Computed values

Ti2WTaSi4 in Pmm2 (-1% isotropic strain within the (100) plane) was studied in GGA-PBEsol, where its DOS near EF (about ±0.2 eV) equals 0.440 states/eV per atom, its strain energy equals 2.528 meV atom⁻¹ and its mean in-plane stress σ∥ (positive = tensile) equals -2.554 GPa.

beta1-ZnNi was studied in optB88-vdW, where its DOS near EF (about ±0.2 eV) equals 0.308 states/eV per atom.

An atomically thin sheet of NbSeTe (biaxially strained in plane by -1%) was studied in GGA-PBEsol, where its DOS near EF (about ±0.2 eV) equals 0.985 states/eV per atom, its strain energy equals 2.038 meV atom⁻¹ and its avg. in-plane σ2D (tension > 0) equals -0.951 N/m.

Within GGA-PBE, ReMoSe4 in P-6m2 is found to have a DOS near EF (about ±0.2 eV) of 0.613 states/eV per atom.

Mo2W2Nb in Fmm2 (+1.5% isotropic strain within the (001) plane) was studied in rSCAN, where its DOS near EF (about ±0.2 eV) equals 0.454 states/eV per atom.

Within GGA-PBEsol, Ge5Si2C3 in Cm (under an applied pressure of 4 GPa) is found to have a DOS near EF (about ±0.2 eV) of 0.280 states/eV per atom.

ZrSSe in P-6m2 was studied in PBE+D3(BJ) (remark: doubtful), where its DOS near EF (about ±0.2 eV) equals 0.223 states/eV per atom.

Hg2CuTi-type CoMn2Ge (uniaxially strained by +0.5% along [001]) was studied in GGA-PBEsol (remark: doubtful), where its DOS near EF (about ±0.2 eV) equals 0.836 states/eV per atom, its Fermi-surface average of vF equals 1.233 10⁵ m/s, its spin polarization near the Fermi level equals 96.94 %, its maximum spin magnetic moment on a single atom equals 2.652 μB, its strain energy equals 0.086 meV atom⁻¹ and its applied uniaxial stress (σ > 0 for tension) equals 0.597 GPa.

Within GGA-PBE, AlCo in P2_13 (+1.5% isotropic strain within the (111) plane) is found to have a DOS near EF (about ±0.2 eV) of 0.799 states/eV per atom.

Pd2LaSi2 in I4/mmm was studied in GGA-PBE, where its DOS near EF (about ±0.2 eV) equals 0.519 states/eV per atom.

Within LDA, B2 CdTm is found to have a DOS near EF (about ±0.2 eV) of 5.535 states/eV per atom, a Fermi-surface average of vF of 0.713 10⁵ m/s, a spin polarization near the Fermi level of -88.40 % and a maximum spin magnetic moment on a single atom of 1.233 μB.

Within TPSS, Si3CGe2 in P3m1 (under an applied pressure of 8 GPa) is found to have a DOS near EF (about ±0.2 eV) of 0.187 states/eV per atom.